First-principles data

Q: What does r2SCAN meta-GGA give for Na2Ga2O7B2 in P-31c?
A: The density is 3.33 g/cm^3, the energy relative to the most stable decomposition products is 30 meV per atom and the cohesive energy is 5.37 eV atom⁻¹.

Q: What does r2SCAN meta-GGA give for RuFeP in Pnma?
A: The bulk elastic modulus is 215 GPa.

Q: What does HSE06 hybrid DFT give for Cu(NH3)2Br in C2/c?
A: The theoretical E_gap is 3.50 eV.

Task: estimate the r2SCAN meta-GGA result for Al3ScO6 in P2.
Answer: enthalpy of formation -3.37 eV atom⁻¹

Q: What does HSE06 hybrid DFT give for AlCaLiN2 in P2_1/c?
A: The theoretical E_gap is 4.02 eV.

Task: estimate the r2SCAN meta-GGA result for Cs2As4O7 in C2.
Answer: enthalpy of formation -1.46 eV atom⁻¹

Q: What does r2SCAN+rVV10 give for Sn3AgSbTe5 in R3m?
A: The magnetic moment per atom is 0.00 μ_B/atom.

Q: What does r2SCAN+rVV10 give for Sr2CrNbO6 in I4/m?
A: The density is 5.70 g/cm^3, the energy relative to the most stable decomposition products is -93 meV per atom and the cohesive energy is 6.30 eV atom⁻¹.

Q: What does DFT (PBE) give for lutetium(III) oxide in Pbcn?
A: The enthalpy of formation is -3.45 eV atom⁻¹.
Experiment gives Lu2O3 (cubic, Ia-3) a formation enthalpy of -1878.2 kJ/mol (298 K).

Task: estimate the r2SCAN meta-GGA result for OsLaSi3 in I4mm.
Answer: enthalpy of formation -0.67 eV atom⁻¹

Task: estimate the r2SCAN meta-GGA result for Ir3Os2V7Ta4 in P1.
Answer: V/N 14.8 Å^3/atom

Q: What does r2SCAN+U give for FeBaGe2O6 in C2/c?
A: The maximum on-site magnetic moment is 3.43 Bohr magnetons, the μ0M is 0.00 T and the E(lowest non-FM order) − E(FM) is -4 meV per magnetic atom.

Q: What does r2SCAN+U give for CrMn3O6 in C2/m?
A: The theoretical E_gap is 0.44 eV.

Task: estimate the DFT (PBE) result for BiLiS2 in P2/m.
Answer: enthalpy of formation -0.73 eV atom⁻¹

Task: estimate the a learned potential (on structures that it relaxed and DFT didn't) result for ordered Na2Se0.75S0.25 in Pm-3m (ion: Na, by: vacancy, directions: 1).
Answer: ML-potential V_Na hopping barrier E_mig for the easiest percolating pathway 0.28 eV

Task: estimate the r2SCAN+rVV10 result for CsC in Pnma.
Answer: density 3.96 g/cm^3, energy relative to the most stable decomposition products 209 meV per atom and cohesive energy 4.09 eV atom⁻¹

Task: estimate the r2SCAN meta-GGA result for RuP4H4 in C2/m.
Answer: density 3.58 g/cm^3, energy relative to the most stable decomposition products 88 meV per atom, cohesive energy 3.45 eV atom⁻¹ and electronic density of states at the Fermi level N(EF) 0.09 per eV per atom

Task: estimate the r2SCAN meta-GGA result for NbNaS2 in P6_3/mmc.
Answer: magnetic moment per atom 0.00 μ_B/atom

Task: estimate the r2SCAN+rVV10 result for BiCaO2I in Amm2.
Answer: magnetic moment per atom 0.00 μ_B/atom

Task: estimate the HSE06 hybrid DFT result for Cu2MgCaAs2 in P4/nmm.
Answer: V/N 18.2 Å^3/atom

Q: What does r2SCAN meta-GGA give for CoLa2BaO5 in I4/mcm?
A: The enthalpy of formation is -2.96 eV atom⁻¹.

Task: estimate the DFT (PBE) result for Cr4BeB3 in Imm2 (no spin).
Answer: density 6.03 g/cm^3, cohesive energy 5.28 eV atom⁻¹ and electronic density of states at the Fermi level N(EF) 0.54 per eV per atom

Q: What does DFT (PBE) give for CsNbTe3 in P63mc?
A: The V/N is 38.1 Å^3/atom.

Q: What does r2SCAN meta-GGA give for LuNd4Li5Se2S8 (001) in P1 (alt. termination) (remark: may be polar)?
A: The surface energy is 0.77 J/m^2.